Computed values

Within r²SCAN, an In atom (bonded to 7 O; 3.49 Å from the defect) at an O vacancy with one H 2.2 Å away (charge -1; as H on metal; the missing O was bonded to 1 In and 2 Ga; the metals nearest to the vacant site are Ga at 1.0 Å, Ga at 1.8 Å, In at 2.7 Å, In at 3.0 Å and Zn at 3.4 Å) in In-Ga-Zn oxide (amorphous, 2:1:1 metal atomic ratio) (remark: not checked against measurements; a learned potential made the glass; metals trap two of the electrons, and in HSE06 such forms are almost never as stable as charge +1; without the cell's charged background, about 0.2 eV higher per unit of positive charge; with the core hole its sign may differ) is found to have an initial-state In 1s core-level binding energy shift relative to the In average in the defect-free film of 0.12 eV and an initial-state In 1s core-level binding energy shift relative to the same atom in the defect-free structure of -0.02 eV.
Within r²SCAN, an In atom (bonded to 5 O; 3.26 Å from the defect) at interstitial H (charge +1; as a hydroxyl; nearest metals Zn at 2.3 Å, Zn at 2.4 Å, Zn at 2.6 Å, In at 2.8 Å and Zn at 3.0 Å) in In-Ga-Zn oxide (amorphous, 5:1:3 metal atomic ratio) (remark: not checked against measurements; a learned potential made the glass; without the cell's charged background, about 0.2 eV higher per unit of positive charge; with the core hole its sign may differ) is found to have an initial-state In 1s core-level binding energy shift relative to the In average in the defect-free film of -0.17 eV and an initial-state In 1s core-level binding energy shift relative to the same atom in the defect-free structure of 0.13 eV.
An In atom (bonded to 5 O and 1 H; to 6 O without the defect; 2.08 Å from the defect) at an O vacancy with one H 3.5 Å away (charge -1; as H on metal; the missing O was bonded to 3 In and 1 Zn; the metals nearest to the vacant site are Zn at 1.5 Å, Zn at 1.7 Å, Zn at 1.8 Å, Zn at 2.4 Å and Zn at 3.2 Å) in amorphous InGaZnO4 was studied in r²SCAN (remark: not checked against measurements; a learned potential made the glass; metals trap two of the electrons, and in HSE06 such forms are almost never as stable as charge +1; includes a lasting rearrangement of the glass; without the cell's charged background, about 0.2 eV higher per unit of positive charge; with the core hole its sign may differ), where its initial-state In 1s core-level binding energy shift relative to the In average in the defect-free film equals 0.10 eV and its initial-state In 1s core-level binding energy shift relative to the same atom in the defect-free structure equals 0.42 eV.
An In atom (bonded to 6 O; 2.98 Å from the defect) at an O vacancy holding one H (charge +1; as H on metal; the missing O was bonded to 4 In; nearest metals In at 2.0 Å, In at 2.3 Å, In at 2.4 Å, In at 2.5 Å and In at 3.3 Å) in a-InGaO (In:Ga = 2:1) was studied in r²SCAN (remark: not checked against measurements; a learned potential made the glass; includes a lasting rearrangement of the glass; without the cell's charged background, about 0.2 eV higher per unit of positive charge; with the core hole its sign may differ), where its initial-state In 1s core-level binding energy shift relative to the In average in the defect-free film equals -0.06 eV and its initial-state In 1s core-level binding energy shift relative to the same atom in the defect-free structure equals 0.03 eV.